Calculated properties

- Ag1 In1 Se4 Zn2 [I-42m]: AM05 lowest zone-center optical phonon frequency (negative if imaginary) 48.90 cm⁻¹
- WB2 (tungsten diboride) [R-3m]: PET-OMat-S (machine-learned potential) lowest zone-center optical phonon frequency (negative if imaginary) 126.7 cm⁻¹